Calculated properties

When F interstitial at the (111) intrinsic stacking fault in Ag in No. 225 (relative to its lowest site in the bulk) is calculated with RPBE on rescaled r2SCAN geometries (VASP) (remark: not checked against measurements), the E_seg (0.0 Å from the fault midplane, coordinated by 6 Ag) is -0.112 eV.

When a Zn atom (bonded to 5 O; to 4 O without the defect; 3.30 Å from the defect) at interstitial H (charge -1; as a hydroxyl; nearest metals Zn at 2.7 Å, In at 2.8 Å, In at 2.8 Å, In at 2.8 Å and Zn at 2.9 Å) in amorphous In-Ga-Zn oxide (In:Ga:Zn = 5:1:3) is calculated with r²SCAN (remark: not checked against measurements; a learned potential made the glass; it may ionize in a larger cell; metals trap two of the electrons, and in HSE06 such forms are almost never as stable as charge +1; includes a lasting rearrangement of the glass; without the cell's charged background, about 0.2 eV higher per unit of positive charge; with the core hole its sign may differ), the initial-state Zn 1s core-level binding energy shift relative to the Zn average in the defect-free film is -0.56 eV and the ΔE_B(Zn 1s, initial state) with respect to the same site in the defect-free cell is -0.31 eV.

We ran PW6B95-D3(BJ)//ωB97X-D3(BJ) on the gas-phase reaction Hf(CH3O)3Cp + SiF(OH)(OSiH3)2 → Hf(OSiF(OSiH3)2)(CH3O)2Cp + CH3OH (second reactant: a molecular model of a silanol beside a fluoride; surface modeled: silica) (remark: not checked against measurements; the saddle lies below the separated products) and found that its enthalpy of activation at 298 K (singlet pathway, from separated reactants) is -55.1 kJ/mol.

We ran r²SCAN on a Zn atom (neighbours O at 1.89, 1.95, 1.95 and 2.11 Å; nearest metal Zn at 2.81 Å; 2.24 Å from the defect) at an O vacancy (charge +2; the missing O was bonded to 1 Ga and 3 Zn; nearest metals Ga at 2.1 Å, Zn at 2.2 Å, Zn at 2.2 Å, Zn at 2.2 Å and Ga at 3.0 Å) in amorphous gallium zinc oxide with an atomic Ga:Zn ratio of 1:1 (remark: not checked against measurements; a learned potential made the glass; includes a lasting rearrangement of the glass; without the cell's charged background, about 0.2 eV higher per unit of positive charge; with the core hole its sign may differ) and found that its initial-state Zn 1s core-level binding energy shift relative to the Zn average in the defect-free film is 0.16 eV and its ΔE_B(Zn 1s, initial state) with respect to the same site in the defect-free cell is 0.42 eV.

We ran ωB97M-V//PBE0-D3(BJ) on the gas-phase reaction WBr6 + SiH4 → WHBr5 + SiH3Br (remark: not checked against measurements) and found that its reaction enthalpy at 298 K is -42.4 kJ/mol, its G(products) − G(reactants) at 298 K and 1 bar is -59 kJ/mol, its G(products) − G(reactants) at 500 K and 1 bar is -71 kJ/mol and its G(products) − G(reactants) at 700 K and 1 bar is -83 kJ/mol.

We ran HSE06 on r2SCAN geometries on an O atom (bonded to 1 In and 2 Zn at 1.86 to 2.13 Å) in non-crystalline In–Ga–Zn oxide with [In]:[Ga]:[Zn] = 2:1:2 (defect-free, quenched sample 4) (remark: such values missed their lab check; a learned potential made the glass) and found that its ¹⁷O C_Q is -3.51 MHz.

We ran LAK + Boltzmann transport with a constant mean free path on SrPt₃Al₂ in No. 191 (r2SCAN structure) (remark: the same calculation in r2SCAN missed its lab check; so anisotropic that a polycrystal's value can lie far from the mean) and found that its weak-field ordinary Hall coefficient at 295 K with the magnetic field along the a axis is 4.42 ×10⁻¹⁰ m³/C, its 295 K low-field ordinary Hall coefficient (B along c, electrons negative, holes positive) is -9.21 ×10⁻¹⁰ m³/C and its directional mean of the ordinary Hall coefficient for ω_cτ ≪ 1 at 295 K (R_H < 0 for electrons) is -0.125 ×10⁻¹⁰ m³/C.

We ran HSE06 on an N atom (bonded to 2 Si at 1.75 to 1.78 Å and 1 Ga at 1.98 Å; 2.7 Å from the defect's centre; 1.3 Å into the amorphous Si3N4 from the interface at the Ga face (0001) of GaN) at an N vacancy (charge -1; 1.5 Å into the amorphous Si3N4 from the interface at the Ga face (0001) of GaN) in a stack of Si3N4 on the polar faces of GaN (remark: one small model of the interface; a bond of the stack has broken) and found that its ground-state IAO charge of N is -1.02 e.

When germanium replacing arsenic in α-As₂Se₃ (on the 4e site with 3 Se neighbours at a mean 2.42 Å) is calculated with r2SCAN+rVV10, the Bader charge of the Ge atom in charge state +1 is 0.96 e, the Bader charge of the Ge atom in charge state 0 is 0.79 e and the Bader charge of the Ge atom in charge state -1 is 0.67 e.

When O-deficient, Ca-doped monoclinic HfO₂ (P21/c), 3.12% of cation sites holding Ca and 1.56% of O sites empty for charge neutrality (clamped to the polar phase's (111) plane at +2% biaxial strain, in its own lowest orientation, one quasi-random Hf31CaO63 cell) is calculated with PBEsol (remark: not checked against measurements), the orientationally averaged static dielectric constant, clamped cell is 19.0, the strain-clamped static relative permittivity normal to the film, long axis at about 55° and twofold axis at about 55° to the normal, which lies in the obtuse angle is 20.1, the mean high-frequency relative permittivity is 5.04, the lowest principal static dielectric constant at constant strain is 15.9, the intermediate principal static dielectric constant at constant strain is 20.4 and the ε_max^S (static, largest principal value) is 20.8.

We ran r2SCAN+rVV10 on B-doped wurtzite Al₀.₇₅Sc₀.₂₅N with B on 8.33% of cation sites ((0001) film at 0% biaxial strain, one quasi-random Al32Sc12B4N48 cell) and found that its volume per cation is 22.06 Å3, its ratio of the c to the a lattice parameter is 1.546, its mean wurtzite u value is 0.3853 and its mean in-plane stress (tensile positive) is 0.0 GPa.

When the aqueous cleavage of the B-O bond of B(OH)F-OSi(OH)3 (a cluster model of borosilicate glass) by OH⁻ (3 further explicit waters, etchant at 1 mol/L, associative path) is calculated with ωB97M-V/C-PCM//B3LYP-D4 (remark: this method missed its lab check), the reactant-complex free energy at 25 °C, referenced to the free reactants is -38.7 kJ/mol, the Gibbs free energy difference ΔG at 25 °C of transition state 1 (B-O formation accompanied by H transfer) with respect to the sum of the isolated reactants is -18.6 kJ/mol, the relative Gibbs energy of the intermediate adduct (25 °C, separated reactants taken as zero) is -76.7 kJ/mol, the Gibbs energy at 25 °C of the second transition state, where the boron–oxygen bond breaks, referenced to infinitely separated reactants is -11.7 kJ/mol and the Gibbs free energy of the product complex relative to the separated reactants at 25 °C is -66.8 kJ/mol.